MgCd3Zn2Se6 (P3m1), (11-20) in-plane biaxial strain of +0.8%; DFT-PBEsol; energy relative to the unstrained structure: 0.848 meV/atom; mean biaxial stress (tension positive): 0.661 GPa
MgHg4STe4 (I-4m2), +1.5% biaxial strain parallel to (001), zero out-of-plane strain; r2SCAN+D4; energy relative to the unstrained structure: 4.193 meV/atom; mean biaxial stress (tension positive): 1.325 GPa
Rb2K2CdBi2 (R-3m); DFT-r2SCAN; mh* (harmonic average over directions): 1.293 m₀
Ga2AlNAs2 (I-4m2), 10 GPa; SOGGA11 (remark: without LO-TO splitting); highest optical phonon frequency at Γ: 502 cm-1